## one Mo atom on free-standing graphene with a trivacancy
RPBE on r²SCAN+rVV10 geometries results
remark: the same calculation in r2SCAN+rVV10 missed its lab check; may not be converged
ΔETS for atom permeation, referenced to the gas-phase atom: -6.40 eV
energy difference between the penetration transition state and an adatom on the pristine sheet, positive if the transition state is higher: -6.58 eV

## bare NiSi(010), in the setting Pnma, whose b is the shortest axis, C atom (in CH3; bonded to 3 H, and to Si of the surface; 1.9 Å above the adsorbate-free surface's top heavy atom) of reacted GaMe3 (split into CH3Ga (on Ni and Si) and 2 × CH3 (on Si)), coverage 0.89 per nm²
RPBE ΔSCF on r²SCAN+rVV10 geometries results
remark: its lab check passed, but had no case like this; the thin slab distorts; the surface is metastable, as it has a lower form; other products may be lower
C 1s core-level binding energy (CLBE, Fermi-level reference, aligned to one measured peak): 283.55 eV